DFT results

amorphous InGaZnO$_{4}$ generated with a cooling rate of 3 K/ps, Ga atom (bonded to 4 O; 3.40 Å from the defect) at an O vacancy (charge +2; the missing O was bonded to 1 In, 1 Ga and 1 Zn; nearest metals Ga at 2.2 Å, In at 2.3 Å, Zn at 2.3 Å, Zn at 2.7 Å and Zn at 3.2 Å)
functional: LAK on r2SCAN geometries
remark: such values missed their lab check; a learned potential made the glass; the sign means little, as η is near 1
⁷¹Ga C_Q: -19.3 MHz